{"compound": "diamond-cubic germanium", "space_group": "Fd-3m", "system": "substitutional bromine impurity (Br_Ge)", "method": "r2SCAN meta-GGA", "remark": "this charge state isn't settled", "minimum Br–Ge interatomic distance in charge state -2 [Å]": 2.51, "off-centre displacement of the Br atom at charge -2 [Å]": 1.46}